Simulation summary

formula; system; method; remark; result
a free-standing (010) film of 6 cation layers cut from polar orthorhombic (Pca21) Hf0.5Zr0.5O2; polar axis c, Hf and Zr in alternate planes, with 2 × (O replaced by NH) on each face per 27 Å² cell; HSE06 on r2SCAN+rVV10 geometries; "not checked against measurements; sensitive to the arrangement of H; the k-mesh can miss a band edge"; "ionisation potential averaged over the two faces 6.24 eV; mean of the top- and bottom-surface EAs 1.60 eV; theoretical bandgap (counting any surface states) 4.63 eV"
free-standing HfO₂ slab (parent phase: polar orthorhombic Pca21, orientation: (100), cation layers: 6); polar axis [001], F-substituted surfaces, 1 O per 25 Å² on each face exchanged for 2 F apiece; HSE06 on r2SCAN+rVV10 geometries; "this method missed its lab check; the k-mesh can miss a band edge"; IE from the bulk valence band edge (two-face mean) 9.10 eV